Simulation summary

When the (100) surface of Mg2Pd3As2 (C2/m) (9.5 Å film) is calculated with mTASK, the WF is 4.24 eV. We ran BEEF-vdW on a film with its surfaces parallel to the (101) planes of Pd2Pt4Mg2B (slab thickness ca. 9 Å, Miller indices {111} referred to the underlying cubic lattice) and found that its WF is 5.16 eV. We ran r²SCAN+D3(BJ) on a (110)-oriented surface of InMgSrBa (F-43m, no. 216) (5.8 Å thin film) and found that its WF is 2.55 eV. We ran r²SCAN+D3(BJ) on a sheet of Ta5Se2 (I4/mmm) (1 layer) and found that its WF is 3.86 eV.